Crystal & Symmetry & System & Functional & Remark & Result \\
\hline
α-Ga$_2$O$_3$:W (R-3c) with W_Ga on 6.25% of Ga sites, 2.6×10²¹ cm⁻³ & - & periodic neutral impurities, r2SCAN lattice of the undoped host, spin-orbit coupling neglected & HSE06 on r2SCAN geometries & not checked against measurements & CBM weight on W 1.4 %; spin splitting at the bottom of the conduction band (E$_{minority}$ − E$_{majority}$) 0.065 eV \\
O vacancy with 2 N in place of 2 O beside it near the interface of orthorhombic Hf0.5Zr0.5O2(100) on amorphous Al2O3 & - & depth in a-Al$_2$O$_3$ = 0.7 Å, relative to interface 1 & HSE06 & one site in one model; a metastable level; this method missed its lab check & CTL (+2/+1) relative to the o-Hf$_{0.5}$Zr$_{0.5}$O$_2$ VBM 2.77 eV; CTL (+1/0) relative to the o-Hf$_{0.5}$Zr$_{0.5}$O$_2$ VBM 2.30 eV \\
OH⁻-mediated Si–Si scission of SiF$_3$-SiF$_3$ (a cluster representing silicon) in aqueous medium & - & 3 additional explicit H₂O, etchant at 1 mol L⁻¹, associative reaction path & ωB97M-V/SMD//B3LYP-D4 & this method missed its lab check & gas-phase ΔE$_{el}$ part of the activation Gibbs energy at 25 °C -1.4 kJ mol⁻¹; contribution of implicit solvation to the free energy of activation at 25 °C -26.1 kJ mol⁻¹; zero-point correction to the Gibbs free energy barrier at 25 °C 7.6 kJ mol⁻¹; thermal enthalpy term ΔH‡_therm of the Gibbs energy of activation at 25 °C -0.4 kJ mol⁻¹; entropic contribution (−TΔS‡) to the Gibbs free energy of activation at 25 °C 55.8 kJ mol⁻¹ \\
zirconium(III) nitride (ZrN) & #225 & one Br atom captured by the N monovacancy, 6 Zr and 12 N around Br, counting N vacancy formation relative to pure N, Br supplied by HBr with loss of H$_2$ & r2SCAN & not checked against measurements & solution energy E$_{sol}$ excluding zero-point energy 6.95 eV; heat of solution with zero-point correction 6.97 eV \\
Ir interstitial in a-La$_2$O$_3$ & - & defect charge +1, E$_F$ at mid-gap, mean over cells (lowest-energy site in each) & HSE06 on r2SCAN geometries & not checked against measurements; a learned potential made the glass; the glass settled further in some cells & solution energy relative to a free Ir atom -5.26 eV \\
N$_2$O* → NO* + N* step on an Ru(0001) slab with 1.9 chd per nm² already adsorbed & - & 1.59 nm² cell, chd: 1,3-cyclohexadiene & harmonic transition-state theory on RPBE//rev-vdW-DF2 & - & log₁₀ of the forward rate constant k$_f$ (s⁻¹) at 200 °C 11.1; log₁₀ of the forward rate constant k$_f$ (s⁻¹) at 300 °C 11.4; log₁₀ of the forward rate constant k$_f$ (s⁻¹) at 400 °C 11.6; log10 of the reverse reaction rate per site in s⁻¹ at unit coverages and 300 °C -5.0; log10 of the probability of reaction per impinging gas molecule at 300 °C, provided the layer does not block it -1.9 \\
t-Hf$_{0.5}$Zr$_{0.5}$O$_2$ (P42/nmc) doped with N and F at 3.12% and 3.12% of the anion positions, respectively & - & cell and ions relaxed to zero stress, single Hf$_{16}$Zr$_{16}$O$_{60}$N$_2$F$_2$ SQS cell & HSE06 on r2SCAN+rVV10 geometries & the same calculation in r2SCAN+rVV10 missed its lab check; the tetragonal cell is distorted, and is tetragonal only on average & energy relative to the polar orthorhombic Pca2_1 phase 52.1 meV per formula unit \\
TaN & P-62m & dissolved Fe, rich limits set by the pure elements or spontaneous vacancies, ignoring other compounds & PBEsol on r2SCAN geometries & the same calculation in r2SCAN missed its lab check; may not be converged with the cell's size; this route is in doubt & equilibrium E$_a$ for Ta-vacancy-assisted diffusion from the ground-state site, Ta-rich 6.81 eV; equilibrium activation energy for diffusion by the Ta vacancy mechanism, relative to its most stable site (N-rich limit) 4.12 eV \\
amorphous In-Ga-Zn oxide (In:Ga:Zn = 2:1:2) & - & defect-free & HSE06 on r2SCAN geometries & such values missed their lab check, which had only other elements; a learned potential made the glass & ¹¹⁵In ⟨abs(C_Q)⟩ (mean over 7 quenched cells) 209 MHz; lowest per-sample mean magnitude of the ¹¹⁵In nuclear quadrupole coupling constant C_Q across 7 quenched samples 200 MHz; maximum over 7 quenched structures of the average absolute quadrupolar coupling C_Q for ¹¹⁵In 223 MHz; 1σ variation of the mean ¹¹⁵In C_Q magnitude across 7 quenched samples 10 MHz \\
amorphous InGaO_x (In/Ga = 1/1) & - & In atom (bonded to 5 O; 3.52 Å from the defect) at an O vacancy holding one H (charge -1; as H on metal; the missing O was bonded to 4 In; nearest metals In at 2.0 Å, In at 2.1 Å, In at 2.3 Å, In at 2.4 Å and In at 3.8 Å) & r2SCAN & such values missed their lab check, which had only other elements; a learned potential made the glass; it may ionize in a larger cell; metals trap two of the electrons, and in HSE06 such forms are almost never as stable as charge +1 & ¹¹⁵In NMR quadrupolar coupling parameter C_Q 160 MHz; electric field gradient asymmetry parameter 0.83 \\
wurtzite beryllium monoxide & #186 & point defect $\mathrm{Fe_{i}}$, under the most favourable growth conditions for the dopant, Δμ_Fe = 0 eV relative to the elemental phase & r2SCAN with HSE06 band edges & a lower state may be missing; an unsure finite-size correction; the guest may have taken a host atom's site; not checked against measurements & formation energy at the VBM for charge state +3 -1.90 eV \\
the reaction Rh(MeCp)(chd)* + O* → Rh(cyclo[C(CH2)CHCHCHCH])(chd)* + OH* on Rh(100) & - & chd: 1,3-cyclohexadiene & harmonic transition-state theory on optB88-vdW//rev-vdW-DF2 & the same calculation in rev-vdW-DF2 missed its lab check on barriers; an adsorbate's ring lies on the surface, and has nearly left its metal & log10 of the reverse reaction rate per site in s⁻¹ at unit coverages and 300 °C -19.8 \\